Calculated properties

## YPtGa (Pnma)
DFT (r2SCAN) results
spin polarization of the current (negative for minority spin): 0.00 %
smallest principal plasma frequency: 3.37 eV
highest Drude plasma frequency along any direction: 4.28 eV
resistivity scaling figure of merit ρ0 × λ: 15.6 10⁻¹⁶ Ω m²
product of bulk resistivity and mean free path along the most favourable axis: 12.9 10⁻¹⁶ Ω m²
product of bulk resistivity and mean free path along the least favourable axis: 23.0 10⁻¹⁶ Ω m²

## Sc5Se4S (R-3m)
r2SCAN, from the optical spectrum results
intraband plasma energy ħω_p: 3.18 eV

## Li3FeV4O12 (C2)
HSE06, on the structure from r2SCAN+U, of the electrons alone, at long wavelengths results
n_max − n_min: 0.148
optical refractive index: 2.075

## SrNb6O16 (Amm2)
r2SCAN with the gap of HSE06, with independent particles results
largest principal value of the long-wavelength refractive index n∞: 2.44
E0 (Wemple-DiDomenico model): 6.3 eV

## murdochite-type Ni6MnO8(111) surface
r2SCAN+U results
surface energy: 2.1 J m-2

## Zn2TiON2 (Cmc21)
DFT (r2SCAN) results
heat of formation: -1.3 eV/atom

## Sc4Cr2O9 (P-3c1)
DFT (r2SCAN) results
bulk elastic modulus: 199 GPa

## In3Se (R-3m)
r2SCAN+rVV10 results
rigidity modulus: 20 GPa
elastic modulus: 51 GPa

## CaMgTl (P-62m), (30-32) surface
DFT (r2SCAN) results
E_vac − EF: 3.3 eV

## Ba2Ga3Sn (Fmmm)
DFT (r2SCAN) results
calculated bandgap energy: 0.0 eV

## Sr2As (R-3m)
r2SCAN+rVV10 results
heat of formation: -1.0 eV/atom

## Ga2Hf5N3 (R-3m), compare: mixture
RPBE results
V_RPBE: 15.15 Å³ per atom
formation energy computed using the RPBE functional: -1.074 eV/atom

## Ba2Zn3F10 (C2/m)
the Bethe-Salpeter equation (on r2SCAN's bands) results
BSE binding energy of the lowest singlet exciton: 1.451 eV
singlet–triplet energy gap ΔEST: 202.1 meV
splitting between the lowest singlet and the first non-dark singlet: 91 meV
energy of the first bright exciton relative to the lowest singlet exciton: 1229 meV

## Ca6N3I2Cl (P-3m1)
DFT (r2SCAN) results
phonon thermal conductivity κph in the direction where it is highest, from the Boltzmann equation with r2SCAN at 300 K: 4.96 W/m·K

## Ca2GeO4 (P21/c)
DFT (r2SCAN) results
r2SCAN phonon thermal conductivity in the a direction at 300 K from Boltzmann transport theory: 2.03 W/m·K
b-axis lattice thermal conductivity at 300 K from the Boltzmann transport equation with r2SCAN: 2.47 W/m·K
c-axis phonon thermal conductivity κph at T = 300 K (Boltzmann transport equation, r²SCAN meta-GGA): 2.14 W/m·K
phonon mean free path at 50% cumulative lattice thermal conductivity at 300 K (BTE, r2SCAN): 7.8 nm
directionally averaged lattice thermal conductivity κl at 300 K for a monoisotopic composition (Peierls–Boltzmann equation, r2SCAN): 2.22 W/m·K
τ_4ph⁻¹/τ_tot⁻¹ for heat-carrying modes (r2SCAN-BTE, T = 300 K): 17.5 %
measured: Ca2GeO4 (cunyite, Pnma): thermal conductivity = 3 W/(m K) (298 K, Cr4+-doped laser crystal)

## rhombohedral Ni3C(11-23) surface, no spin
DFT (PBEsol) results
E_vac − EF: 5.2 eV

## Sc2In4O9 (P-3c1)
hybrid DFT (HSE06) results
calculated bandgap energy: 4.0 eV

## CuAlTe2 (I-42d), temperature: 300
Boltzmann equation in PET-MAD, on a structure that the potential relaxed and DFT didn't results
wave-like tunneling fraction of κL at 300 K from the Boltzmann transport equation with a machine learning potential: 1.09 %
4-phonon scattering normalised by total scattering for heat-transporting modes at 300 K (phonon Boltzmann equation, MLFF): 17.1 %
Λ at κ_cum/κL = 0.5 (MLP-based phonon BTE, 300 K): 196.7 nm
lattice thermal conductivity along the a axis at 300 K from the Boltzmann transport equation with a machine learning interatomic potential: 10.73 W/m·K
b-axis lattice thermal conductivity at 300 K (machine-learned interatomic potential, phonon BTE): 10.73 W/m·K
lattice thermal conductivity κL in the c direction at 300 K from the phonon BTE with a machine learning interatomic potential: 10.16 W/m·K
measured: thermal conductivity = 0.032 W/(cm K) (chalcopyrite)

## Y7In3N2 (I4/mmm), temperature: 300
Boltzmann equation in r2SCAN results
remark: without scattering by electrons; metallic, and in good metals electrons carry most of the heat; the lattice part leaves out scattering by electrons, so may be too high
r2SCAN BTE lattice thermal conductivity at 300 K, averaged over x, y and z: 5.73 W/m·K
smallest principal value of the lattice thermal conductivity tensor at 300 K calculated with the r²SCAN functional: 2.26 W/m·K
κph anisotropy (most conductive over least conductive direction) at T = 300 K in r2SCAN: 3.31

## HfTa5Mo6 (Immm)
r2SCAN+rVV10 results
bulk elastic modulus: 229 GPa

## LaRhTeO6 (P-31c)
r2SCAN+rVV10 results
heat of formation: -2.0 eV/atom

## MgFeGe2O6 (C2/c)
r2SCAN+U results
atomic volume: 11 Å³ per atom

## ZnCoFe4O8 (F-43m), double counting: following, kelvin: 600
PBEsol+DMFT at 600 K results
magnetic-ion share of the DMFT DOS at the gap edge where that share is smaller (0 if gapless or if a wide band sets the gap): 39 %

## CrB-type VB
DFT (r2SCAN) results
300 K resistivity of 8-nm-wide square nanowires from r2SCAN, corrected for spin-orbit interaction where applicable: 22.4 μΩ cm
electron Drude lifetime τD at T = 300 K from r2SCAN, with spin–orbit correction if any: 28.1 fs
electrical resistivity due to phonon scattering at 77 K in the Ziman approximation, using r2SCAN with any correction for spin-orbit interaction: 0.36 μΩ cm
ħω_p (r2SCAN, incl. any SOC correction): 4.15 eV
d ln ρe-ph/dT at T = 300 K (r2SCAN, SOC-corrected where applicable): 0.494 % per K
electrical resistivity anisotropy ratio (max/min): 1.53